Computed values

1. HfRb2Te3 (space group P21/c), temperature: 300: r²SCAN+rVV10 lattice thermal conductivity along c at 300 K by the Boltzmann equation in r2SCAN 0.58 W/(m K)